Relaxed structures from a DFT study of these cases:
- a Si dangling bond (backed by three Si) with N in place of the Si near the interface of SiO2 on Si0.75Ge0.25(001) strained to Si
- a Si dangling bond (backed by three Si) near the interface of SiO2 on Si0.75Ge0.25(001) strained to Si

They can include metastable forms and reference structures, such as a clean host or a free molecule. Learned potentials proposed many of the starting structures, and made any amorphous part.

A periodic cell (Ge20H5NO69Si112, charge -2), relaxed in r2SCAN:
207
Lattice="10.8886 0 0 0 10.8886 0 0.5327 0.1803 30.2467" pbc="T T T"
O 8.336 2.693 0.247
O 2.842 8.203 0.164
Si 1.653 7.134 0.61
Si 4.024 9.292 0.599
Si 1.304 1.204 0.707
Si 4.412 4.176 0.664
N 7.389 8.199 0.746
Si 8.811 9.096 0.731
Si 7.247 1.587 0.813
Si 9.371 3.821 0.908
Si 5.976 8.355 1.663
Si 2.859 5.487 1.874
Si 8.101 5.496 1.912
Si 10.821 8.17 1.863
Si 2.849 10.849 1.985
Si 0.1 2.632 2.122
Si 5.67 2.788 2.07
Si 8.321 0.034 2.155
Si 4.442 6.862 3.087
Si 4.203 1.394 3.314
Si 1.528 4.099 3.295
Si 9.583 6.729 3.27
Si 1.418 9.46 3.272
Si 7.071 4.072 3.43
Si 6.877 9.61 3.432
Si 9.69 1.316 3.52
Si 2.949 8.133 4.532
Si 2.881 2.768 4.694
Ge 0.103 5.428 4.69
Ge 5.566 5.426 4.679
Si 8.304 8.177 4.666
Ge 5.502 0.037 4.798
Si 8.337 2.704 4.827
Ge 0.16 10.782 4.807
Ge 1.577 6.814 6.045
Ge 1.535 1.377 6.124
Si 4.221 4.083 6.123
Ge 6.955 6.824 6.108
Si 4.141 9.482 6.097
Ge 6.957 1.368 6.208
Si 9.683 4.062 6.164
Si 9.628 9.446 6.153
Si 0.138 2.71 7.532
Si 5.569 2.756 7.531
Si 2.878 5.43 7.502
Si 8.318 5.43 7.502
Si 0.156 8.131 7.478
Si 5.545 8.175 7.486
Si 8.311 10.828 7.547
Si 2.858 10.858 7.511
Si 4.204 1.371 8.847
Si 9.646 1.351 8.894
Si 1.53 4.051 8.868
Si 6.965 4.082 8.884
Si 4.208 6.816 8.878
Si 9.677 6.787 8.852
Si 1.487 9.499 8.862
Si 6.923 9.492 8.883
Ge 11.016 5.387 10.247
Si 8.309 8.136 10.211
Ge 5.539 10.892 10.248
Si 2.897 2.724 10.252
Si 8.309 2.732 10.271
Ge 5.581 5.433 10.273
Si 2.859 8.188 10.252
Ge 11.004 10.844 10.277
Si 9.602 9.46 11.633
Ge 1.543 1.357 11.665
Ge 6.901 1.401 11.688
Si 4.229 4.057 11.679
Si 9.665 4.051 11.686
Ge 1.522 6.779 11.656
Ge 6.987 6.815 11.694
Si 4.174 9.554 11.665
Si 11.047 2.706 13.035
Si 10.943 8.091 12.996
Si 5.562 8.225 12.988
Si 8.233 10.811 12.98
Si 5.542 2.769 13.15
Si 2.919 5.419 13.057
Si 8.342 5.412 13.088
Si 2.866 10.89 13.123
Si 9.615 1.279 14.246
Si 1.423 9.421 14.31
Si 1.56 4.047 14.399
Si 4.27 6.878 14.366
Si 6.882 9.517 14.422
Si 6.981 4.119 14.497
Si 9.649 6.788 14.49
Si 4.187 1.409 14.552
Si 10.898 10.739 15.584
Si 8.377 2.638 15.699
Si 2.806 8.148 15.703
Ge 11.096 5.403 15.812
Ge 5.771 5.729 15.838
Si 8.268 8.203 15.802
Si 3.026 2.964 15.937
Ge 5.584 10.911 15.902
O 1.068 0.857 16.335
Si 10.078 3.61 16.976
Si 4.209 4.592 17.076
Si 1.815 6.564 17.126
Si 3.962 9.605 17.094
Si 9.414 9.741 17.086
Si 7.303 1.152 17.153
O 2.319 2.617 17.445
Si 0.81 2.002 17.45
Ge 6.933 7.171 17.508
O 3.03 5.595 17.658
O 8.373 10.894 17.658
H 3.035 10.527 17.809
O 5.019 3.967 18.349
H 9.652 3.979 18.339
O 9.998 8.96 18.414
O 6.811 2.002 18.464
O 1.104 7.197 18.454
Si 5.34 8.566 18.617
O 11.211 1.238 18.795
Si 6.322 3.403 19.11
O 7.549 4.471 19.159
O 9.586 6.42 19.216
Si 10.632 7.672 19.176
Si 8.002 6.029 19.395
O 5.942 9.857 19.467
O 4.747 7.548 19.775
Si 10.92 1.261 20.379
O 5.844 3.123 20.615
O 9.329 1.208 20.74
O 11.036 8.155 20.668
O 0.67 2.624 20.936
O 4.638 0.808 21.003
O 7.737 6.316 20.989
Si 5.637 10.429 20.957
O 0.691 10.794 20.993
O 3.256 2.996 21.248
Si 4.556 7.692 21.383
Si 4.712 2.36 21.471
Si 10.918 9.453 21.627
O 7.029 10.93 21.582
O 1.59 4.994 21.658
O 3.031 7.296 21.743
Si 1.787 3.375 21.823
O 4.927 9.224 21.787
Si 8.587 0.282 21.861
O 9.335 9.733 21.862
O 5.516 6.698 22.207
Si 7.005 6.12 22.431
Si 2.324 6.105 22.583
O 6.952 4.564 22.894
O 5.204 2.524 23.004
O 0.758 9.181 23.03
O 8.741 0.988 23.295
O 1.545 2.852 23.327
O 3.468 5.285 23.377
O 7.702 6.973 23.615
O 1.322 6.723 23.678
Si 6.178 3.503 23.86
H 1.937 3.299 24.086
Si 0.642 8.088 24.218
O 9.996 7.765 24.508
O 7.198 2.572 24.691
Si 8.096 1.225 24.759
O 5.29 4.34 24.919
Si 3.894 5.146 24.927
Si 8.562 7.227 24.971
O 7.196 10.811 25.146
O 1.348 8.647 25.532
O 2.68 4.278 25.569
O 4.064 6.603 25.582
O 9.326 1.47 25.77
O 8.707 5.82 25.766
O 7.923 8.379 25.915
O 5.411 8.883 25.967
Si 6.869 9.587 26.181
H 2.748 10.636 26.2
O 0.766 2.687 26.44
Si 4.539 7.703 26.687
Si 2.086 9.444 26.742
Si 10.153 2.248 26.928
Si 2.043 3.573 26.894
O 9.348 3.63 27.241
Si 8.993 5.223 27.261
O 3.22 8.409 27.307
O 3.208 2.654 27.515
O 5.355 4.234 27.666
O 6.93 10.238 27.656
O 5.433 6.903 27.775
O 0.994 9.9 27.839
O 1.643 4.728 27.923
O 10.26 6.05 27.86
O 5.462 1.541 27.982
O 10.331 1.182 28.132
O 7.653 5.467 28.118
Si 4.628 2.896 28.261
Si 6.064 5.528 28.381
Si 6.157 0.277 28.75
Si 0.586 5.556 28.835
Si 10.929 10.732 28.873
O 9.766 9.763 29.426
O 1.439 6.76 29.48
O 5.012 10.271 29.461
O 7.214 0.919 29.77
O 4.411 3.209 29.831
H 2.397 2.232 29.893
O 10.829 4.563 29.906
O 5.761 5.445 29.962
O 0.898 0.288 30.158

A periodic cell (Ge20H5NO69Si112, charge -2), relaxed in r2SCAN:
207
Lattice="10.8886 0 0 0 10.8886 0 0.5327 0.1803 30.2467" pbc="T T T"
O 2.832 8.196 0.13
O 8.341 2.745 0.268
Si 1.7 7.1 0.635
Si 1.251 1.291 0.718
Si 4.434 4.111 0.677
Si 9.156 8.785 0.735
Si 3.991 9.259 0.685
Si 7.291 1.564 0.77
Si 9.426 3.885 0.805
N 8.317 7.322 0.75
Si 8.509 5.92 1.69
Si 2.857 0.059 1.947
Si 2.841 5.415 1.875
Si 5.595 8.026 1.874
Si 0.192 8.226 2.023
Si 8.288 10.71 1.982
Si 5.757 2.806 2.078
Si 10.905 2.662 2.169
Si 7.107 4.37 3.214
Si 4.258 1.42 3.304
Si 1.513 4.07 3.324
Si 4.163 6.845 3.278
Si 6.818 9.454 3.302
Si 9.557 1.249 3.424
Si 9.793 6.826 3.411
Si 1.526 9.6 3.363
Si 8.292 2.831 4.647
Si 2.905 2.762 4.697
Ge 5.545 5.467 4.67
Si 2.858 8.188 4.7
Si 8.313 8.195 4.665
Ge 5.55 10.874 4.721
Ge 0.177 5.406 4.787
Ge 0.103 10.861 4.799
Ge 1.518 1.409 6.124
Ge 6.939 1.452 6.092
Si 9.657 4.044 6.138
Si 4.216 4.11 6.121
Ge 6.95 6.849 6.104
Si 4.18 9.52 6.128
Ge 1.527 6.862 6.17
Si 9.599 9.501 6.153
Si 11.014 2.736 7.537
Si 5.552 2.767 7.509
Si 8.301 5.431 7.481
Si 2.889 5.462 7.528
Si 5.563 8.204 7.508
Si 10.967 8.176 7.53
Si 2.847 10.884 7.505
Si 8.289 10.925 7.496
Si 4.184 1.399 8.843
Si 9.639 1.379 8.894
Si 1.519 4.085 8.868
Si 6.95 4.089 8.869
Si 4.22 6.845 8.896
Si 9.625 6.802 8.866
Si 1.475 9.523 8.866
Si 6.928 9.558 8.865
Ge 10.999 5.418 10.246
Si 8.284 8.176 10.211
Ge 5.522 10.922 10.244
Si 2.88 2.752 10.252
Si 8.3 2.756 10.269
Ge 5.581 5.446 10.277
Si 2.85 8.21 10.254
Ge 10.995 10.868 10.28
Si 9.596 9.48 11.634
Ge 1.531 1.384 11.667
Ge 6.89 1.425 11.685
Si 4.218 4.079 11.68
Si 9.653 4.076 11.685
Ge 1.511 6.802 11.658
Ge 6.971 6.846 11.696
Si 4.162 9.58 11.665
Si 11.033 2.729 13.035
Si 10.934 8.111 13
Si 5.543 8.246 12.989
Si 8.222 10.831 12.976
Si 5.53 2.789 13.15
Si 2.906 5.439 13.057
Si 8.333 5.439 13.086
Si 2.854 10.913 13.122
Si 9.603 1.297 14.245
Si 1.415 9.441 14.31
Si 1.548 4.064 14.4
Si 4.256 6.897 14.367
Si 6.872 9.534 14.42
Si 6.973 4.141 14.492
Si 9.642 6.807 14.492
Si 4.177 1.428 14.553
Si 10.887 10.755 15.583
Si 8.366 2.656 15.698
Si 2.795 8.167 15.704
Ge 11.085 5.417 15.814
Ge 5.76 5.744 15.835
Si 8.259 8.219 15.8
Si 3.013 2.979 15.94
Ge 5.573 10.925 15.901
O 1.057 0.874 16.334
Si 10.067 3.622 16.979
Si 7.293 1.166 17.15
Si 4.199 4.607 17.075
Si 1.806 6.579 17.123
Si 3.955 9.617 17.098
Si 9.405 9.756 17.087
O 2.306 2.631 17.448
Si 0.799 2.012 17.455
Ge 6.928 7.181 17.504
O 3.022 5.612 17.656
O 8.364 10.91 17.657
H 3.032 10.539 17.818
O 5.008 3.982 18.348
H 9.64 3.99 18.342
O 1.096 7.214 18.449
O 9.987 8.974 18.417
O 6.798 2.014 18.461
Si 5.337 8.57 18.616
O 11.202 1.239 18.797
Si 6.309 3.414 19.109
O 7.538 4.481 19.161
O 9.579 6.429 19.208
Si 10.624 7.683 19.172
Si 7.996 6.037 19.394
O 5.939 9.859 19.47
O 4.751 7.546 19.773
Si 10.911 1.257 20.381
O 5.829 3.128 20.612
O 9.32 1.198 20.744
O 11.035 8.153 20.666
O 0.657 2.623 20.937
O 4.634 0.806 21.006
O 7.743 6.321 20.99
Si 5.632 10.426 20.96
O 0.685 10.792 20.998
O 3.244 2.989 21.252
Si 4.56 7.685 21.381
Si 4.704 2.359 21.471
Si 10.915 9.447 21.63
O 7.023 10.923 21.59
O 1.579 4.987 21.668
O 3.036 7.281 21.737
Si 1.775 3.367 21.827
O 4.922 9.218 21.788
Si 8.582 0.268 21.864
O 9.33 9.719 21.861
O 5.522 6.694 22.208
Si 7.011 6.113 22.431
Si 2.333 6.093 22.583
O 6.963 4.553 22.885
O 5.202 2.523 23.002
O 0.756 9.168 23.033
O 8.744 0.962 23.303
O 1.531 2.836 23.327
O 3.482 5.261 23.36
O 7.703 6.959 23.623
O 1.356 6.72 23.696
Si 6.19 3.493 23.854
H 1.96 3.257 24.083
Si 0.652 8.077 24.224
O 10.01 7.726 24.503
O 7.199 2.551 24.684
Si 8.096 1.203 24.764
O 5.313 4.339 24.915
Si 3.899 5.111 24.91
Si 8.573 7.203 24.974
O 7.194 10.79 25.16
O 2.703 4.196 25.525
O 1.334 8.653 25.546
O 4.038 6.564 25.583
O 9.327 1.455 25.772
O 8.708 5.794 25.769
O 7.951 8.364 25.921
O 5.435 8.819 25.968
H 2.822 10.6 26.133
Si 6.877 9.555 26.186
O 0.74 2.699 26.5
Si 4.54 7.654 26.686
Si 2.13 9.448 26.721
Si 2.036 3.589 26.885
Si 10.13 2.22 26.956
O 9.311 3.598 27.258
Si 8.985 5.197 27.265
O 3.236 8.39 27.299
O 3.157 2.659 27.56
O 5.365 4.15 27.68
O 6.921 10.201 27.665
O 1.7 4.853 27.813
O 5.406 6.829 27.777
O 1.094 9.971 27.838
O 10.244 6.027 27.872
O 5.348 1.439 27.987
O 10.279 1.117 28.136
O 7.643 5.441 28.117
Si 4.595 2.839 28.281
Si 6.056 5.463 28.383
Si 6.158 0.249 28.76
Si 0.613 5.552 28.798
Si 10.966 10.707 28.881
O 9.924 9.6 29.436
O 1.386 6.744 29.553
O 5.144 10.203 29.59
O 7.239 1.022 29.66
O 10.94 4.395 29.762
H 2.3 2.35 29.908
O 4.404 3.15 29.854
O 5.786 5.369 29.968
O 0.868 0.35 30.175

A periodic cell (Ge20H5NO69Si112), relaxed in r2SCAN:
207
Lattice="10.8886 0 0 0 10.8886 0 0.5327 0.1803 30.2467" pbc="T T T"
O 0.126 0.028 0.08
O 2.888 8.117 0.118
O 8.284 2.758 0.216
Si 1.705 7.067 0.585
Si 4.112 9.127 0.618
Si 4.348 4.112 0.653
Si 1.268 1.185 0.766
Si 7.233 1.606 0.752
Si 9.305 3.921 0.819
Si 9.796 9.734 0.781
N 7.038 6.872 1.36
Si 2.812 5.409 1.89
Si 5.822 7.88 1.899
Si 5.654 2.766 2.048
Si 8.055 5.691 1.958
Si 0.169 8.166 1.989
Si 2.9 10.799 1.953
Si 8.303 0.04 2.11
Si 10.911 2.692 2.114
Si 4.205 1.374 3.3
Si 1.503 4.06 3.323
Si 4.214 6.773 3.282
Si 9.638 6.801 3.313
Si 6.898 9.464 3.312
Si 6.997 4.119 3.411
Si 1.514 9.526 3.383
Si 9.659 1.328 3.519
Si 2.88 2.735 4.703
Ge 0.117 5.421 4.709
Si 2.895 8.145 4.69
Si 8.326 8.194 4.701
Ge 5.547 10.862 4.701
Si 8.317 2.752 4.793
Ge 5.522 5.41 4.751
Ge 0.14 10.822 4.829
Ge 6.936 1.364 6.145
Ge 1.522 6.809 6.123
Ge 6.953 6.829 6.116
Si 4.195 9.499 6.123
Ge 1.532 1.386 6.153
Si 4.189 4.053 6.163
Si 9.67 4.072 6.168
Si 9.625 9.475 6.187
Si 0.133 2.728 7.545
Si 5.561 2.727 7.53
Si 2.864 5.426 7.535
Si 8.31 5.433 7.511
Si 11.014 8.147 7.527
Si 5.565 8.182 7.515
Si 2.873 10.865 7.518
Si 8.301 10.872 7.542
Si 4.2 1.371 8.871
Si 9.644 1.368 8.904
Si 1.517 4.059 8.897
Si 6.959 4.07 8.879
Si 4.211 6.821 8.89
Si 9.656 6.789 8.878
Si 1.499 9.506 8.874
Si 6.928 9.521 8.893
Si 8.304 8.155 10.223
Si 2.893 2.731 10.269
Si 8.308 2.743 10.284
Ge 5.58 5.428 10.273
Ge 11.008 5.4 10.269
Si 2.864 8.192 10.268
Ge 5.537 10.899 10.268
Ge 11.01 10.857 10.279
Si 9.609 9.472 11.639
Ge 1.541 1.365 11.676
Ge 6.901 1.413 11.698
Si 4.228 4.066 11.688
Si 9.661 4.061 11.703
Ge 1.522 6.789 11.669
Ge 6.98 6.821 11.692
Si 4.175 9.56 11.681
Si 11.047 2.716 13.046
Si 10.948 8.104 13.005
Si 5.565 8.23 12.997
Si 8.238 10.823 12.982
Si 2.921 5.431 13.066
Si 8.341 5.428 13.097
Si 2.867 10.9 13.133
Si 5.546 2.782 13.158
Si 9.615 1.289 14.252
Si 1.426 9.431 14.318
Si 1.562 4.058 14.407
Si 4.273 6.887 14.374
Si 6.89 9.527 14.424
Si 6.983 4.135 14.507
Si 9.655 6.8 14.497
Si 4.192 1.421 14.557
Si 10.904 10.753 15.59
Si 8.383 2.653 15.704
Si 2.812 8.161 15.707
Ge 11.1 5.414 15.819
Ge 5.775 5.744 15.847
Si 8.28 8.221 15.804
Si 3.033 2.975 15.944
Ge 5.591 10.922 15.901
O 1.077 0.887 16.311
Si 10.085 3.62 16.985
Si 4.213 4.606 17.085
Si 1.82 6.579 17.131
Si 3.966 9.623 17.092
Si 9.424 9.759 17.098
Si 7.307 1.167 17.157
O 2.327 2.627 17.447
Si 0.819 2.009 17.451
Ge 6.942 7.191 17.502
O 3.032 5.607 17.658
O 8.376 10.908 17.657
H 3.037 10.551 17.796
H 9.655 3.99 18.346
O 5.022 3.981 18.354
O 10.002 8.977 18.424
O 6.812 2.017 18.462
O 1.113 7.221 18.452
Si 5.35 8.589 18.613
O 0.334 1.221 18.782
Si 6.328 3.419 19.112
O 7.555 4.488 19.15
O 9.597 6.43 19.202
Si 10.639 7.685 19.179
Si 8.014 6.043 19.381
O 5.945 9.882 19.462
O 4.762 7.562 19.763
Si 10.929 1.26 20.366
O 5.855 3.141 20.619
O 9.336 1.205 20.722
O 11.043 8.158 20.675
O 0.674 2.633 20.906
O 4.645 0.828 21.014
O 7.744 6.347 20.969
Si 5.64 10.447 20.956
O 0.7 10.801 21.001
O 3.261 3.02 21.244
Si 4.564 7.707 21.368
Si 4.716 2.382 21.469
Si 10.924 9.459 21.628
O 7.035 10.94 21.587
O 1.576 5.006 21.66
O 3.04 7.301 21.722
Si 8.595 0.286 21.845
Si 1.782 3.384 21.802
O 4.929 9.238 21.78
O 9.342 9.738 21.871
O 5.521 6.714 22.2
Si 7.014 6.144 22.406
Si 2.345 6.108 22.563
O 6.98 4.59 22.88
O 5.208 2.559 23.006
O 0.758 9.18 23.04
O 8.759 1.003 23.281
O 1.531 2.848 23.304
O 3.495 5.267 23.334
O 7.707 7.005 23.594
O 1.402 6.738 23.711
Si 6.201 3.533 23.841
H 1.974 3.274 24.046
Si 0.664 8.081 24.215
O 10.036 7.691 24.512
Si 8.089 1.239 24.724
O 7.216 2.598 24.681
O 5.333 4.381 24.917
Si 3.922 5.152 24.879
Si 8.569 7.234 24.942
O 7.176 10.832 25.115
O 2.727 4.269 25.542
O 4.05 6.615 25.54
O 1.307 8.682 25.562
O 9.305 1.453 25.78
O 8.634 5.835 25.772
O 7.981 8.42 25.886
O 5.455 8.85 25.961
Si 6.894 9.595 26.136
H 2.86 10.625 26.061
O 0.741 2.74 26.374
Si 4.561 7.675 26.652
Si 2.181 9.475 26.662
Si 2.027 3.609 26.839
Si 10.142 2.297 26.863
O 9.332 3.652 27.225
Si 8.943 5.239 27.247
O 3.262 8.425 27.28
O 3.116 2.643 27.53
O 6.961 10.249 27.619
O 5.335 4.122 27.691
O 5.401 6.825 27.75
O 1.621 4.793 27.846
O 1.191 10.058 27.836
O 10.199 6.084 27.861
O 10.383 1.25 28.114
O 5.314 1.433 28.057
O 7.617 5.417 28.148
Si 4.535 2.83 28.284
Si 6.019 5.45 28.365
Si 6.169 0.227 28.737
Si 10.967 10.776 28.729
Si 0.559 5.58 28.777
O 9.909 9.732 29.408
O 1.384 6.767 29.499
O 5.179 10.111 29.528
O 7.245 0.942 29.699
H 2.207 1.949 29.724
O 10.827 4.54 29.832
O 4.264 3.155 29.855
O 5.676 5.367 29.941

A periodic cell (Ge20H5NO69Si112), relaxed in r2SCAN:
207
Lattice="10.8886 0 0 0 10.8886 0 0.5327 0.1803 30.2467" pbc="T T T"
O 0.181 0.03 0.007
O 2.919 8.154 0.173
O 8.294 2.799 0.28
Si 1.215 1.172 0.611
Si 4.392 4.119 0.628
Si 1.708 7.094 0.581
Si 4.104 9.236 0.599
Si 7.259 1.597 0.766
Si 9.365 3.945 0.813
Si 8.913 8.865 0.891
N 7.643 7.546 1.238
Si 5.982 8.14 1.84
Si 2.867 5.443 1.855
Si 8.269 5.9 1.876
Si 0.082 8.158 1.937
Si 2.872 10.888 1.901
Si 5.685 2.797 2.041
Si 0.073 2.684 2.072
Si 8.282 10.841 2.084
Si 4.368 6.814 3.161
Si 4.21 1.413 3.284
Si 1.537 4.082 3.288
Si 7.025 4.289 3.282
Si 1.48 9.558 3.274
Si 9.671 1.307 3.426
Si 9.747 6.823 3.421
Si 6.885 9.588 3.449
Si 2.946 8.196 4.552
Si 2.895 2.769 4.685
Si 8.349 2.823 4.655
Ge 0.178 5.39 4.749
Ge 5.566 5.469 4.73
Si 8.347 8.228 4.729
Ge 5.49 0.05 4.768
Ge 0.16 10.851 4.785
Ge 1.543 1.41 6.125
Ge 6.966 1.463 6.086
Si 4.216 4.094 6.125
Si 9.677 4.059 6.146
Ge 1.6 6.855 6.057
Ge 6.977 6.862 6.131
Si 4.161 9.514 6.112
Si 9.659 9.524 6.176
Si 8.316 0.047 7.497
Si 0.141 2.733 7.531
Si 5.584 2.774 7.507
Si 8.331 5.441 7.495
Si 2.896 5.466 7.505
Si 0.172 8.174 7.483
Si 5.562 8.213 7.5
Si 2.861 10.886 7.51
Si 4.217 1.397 8.835
Si 9.691 6.811 8.837
Si 6.939 9.568 8.85
Si 9.655 1.389 8.898
Si 1.532 4.09 8.858
Si 6.974 4.099 8.875
Si 4.227 6.847 8.885
Si 1.504 9.527 8.871
Si 2.905 2.756 10.234
Ge 11.026 5.421 10.246
Si 8.322 8.185 10.173
Ge 5.547 10.927 10.245
Si 8.318 2.763 10.276
Ge 5.593 5.452 10.265
Si 2.873 8.213 10.259
Ge 11.01 10.87 10.273
Si 9.611 9.484 11.625
Ge 1.553 1.388 11.65
Ge 6.909 1.429 11.688
Si 4.235 4.082 11.67
Si 9.675 4.083 11.684
Ge 1.531 6.806 11.658
Ge 6.999 6.852 11.662
Si 4.187 9.583 11.663
Si 11.056 2.731 13.027
Si 10.95 8.116 12.993
Si 5.575 8.247 12.977
Si 8.241 10.833 12.973
Si 5.548 2.795 13.145
Si 2.928 5.442 13.053
Si 8.35 5.449 13.075
Si 2.874 10.919 13.113
Si 9.624 1.301 14.237
Si 1.433 9.448 14.301
Si 1.569 4.067 14.394
Si 4.282 6.9 14.358
Si 6.894 9.535 14.416
Si 4.194 1.432 14.548
Si 6.989 4.15 14.485
Si 9.658 6.812 14.487
Si 10.905 10.759 15.58
Si 8.384 2.663 15.687
Si 2.814 8.171 15.691
Ge 11.102 5.42 15.803
Ge 5.776 5.748 15.833
Si 8.274 8.22 15.801
Si 3.027 2.98 15.941
Ge 5.59 10.925 15.889
O 1.073 0.886 16.317
Si 10.085 3.627 16.971
Si 7.305 1.172 17.139
Si 4.211 4.612 17.074
Si 1.817 6.588 17.118
Si 3.971 9.622 17.087
Si 9.421 9.76 17.086
O 2.319 2.632 17.442
Si 0.811 2.011 17.454
Ge 6.941 7.181 17.505
O 3.034 5.62 17.641
O 8.378 10.917 17.638
H 3.041 10.551 17.788
O 5.021 3.99 18.342
H 9.651 4.01 18.327
O 6.8 2.014 18.443
O 1.1 7.219 18.438
O 9.997 8.977 18.412
Si 5.346 8.575 18.614
O 11.202 1.227 18.783
Si 6.319 3.413 19.104
O 7.554 4.472 19.139
O 9.586 6.436 19.214
Si 10.632 7.688 19.176
Si 8.008 6.025 19.393
O 5.951 9.864 19.459
O 4.751 7.553 19.765
Si 10.909 1.266 20.371
O 5.839 3.128 20.606
O 9.318 1.218 20.737
O 11.042 8.167 20.667
O 0.658 2.642 20.896
Si 5.629 10.441 20.945
O 4.621 0.813 20.97
O 7.731 6.289 20.986
O 0.678 10.806 21.006
O 3.246 3.014 21.224
Si 4.694 2.362 21.447
Si 4.556 7.699 21.374
Si 10.901 9.461 21.629
O 7.012 10.955 21.582
O 1.576 5.004 21.662
O 3.032 7.3 21.734
Si 1.772 3.381 21.795
O 4.923 9.232 21.776
O 9.312 9.731 21.84
Si 8.574 0.285 21.85
O 5.515 6.707 22.205
Si 6.992 6.099 22.423
Si 2.323 6.113 22.575
O 6.917 4.55 22.91
O 5.175 2.508 22.988
O 0.708 9.182 23.052
O 8.739 0.967 23.301
O 1.525 2.834 23.292
O 3.469 5.289 23.371
O 7.711 6.939 23.606
O 1.347 6.738 23.694
Si 6.146 3.474 23.857
H 1.945 3.268 24.044
Si 0.631 8.082 24.231
O 10.003 7.707 24.56
Si 8.064 1.189 24.747
O 7.159 2.532 24.692
O 5.25 4.288 24.936
Si 3.86 5.103 24.917
Si 8.555 7.173 24.965
O 7.168 10.76 25.122
O 2.627 4.212 25.517
O 4.024 6.535 25.64
O 1.323 8.66 25.557
O 9.271 1.427 25.801
O 8.674 5.755 25.766
O 7.895 8.316 25.916
O 5.383 8.841 26.017
Si 6.855 9.538 26.155
H 2.66 10.64 26.385
O 0.725 2.608 26.552
Si 4.504 7.653 26.716
Si 2.027 9.39 26.817
Si 2.019 3.532 26.862
Si 10.095 2.161 26.98
O 9.321 3.571 27.305
Si 8.986 5.172 27.25
O 3.185 8.357 27.351
O 3.204 2.633 27.478
O 6.972 10.216 27.63
O 5.395 4.175 27.689
O 10.261 6.024 27.825
O 5.407 6.858 27.818
O 1.691 4.745 27.867
O 5.414 1.483 27.995
O 0.913 9.751 27.954
O 10.213 1.033 28.168
Si 4.606 2.859 28.24
O 7.674 5.462 28.155
Si 6.077 5.488 28.382
Si 6.202 0.256 28.708
Si 0.621 5.555 28.758
Si 10.803 10.586 28.933
O 1.434 6.751 29.481
O 9.683 9.544 29.546
O 5.153 10.188 29.492
O 7.264 0.96 29.697
H 2.246 2.08 29.68
O 4.33 3.183 29.81
O 10.873 4.525 29.816
O 5.805 5.384 29.983
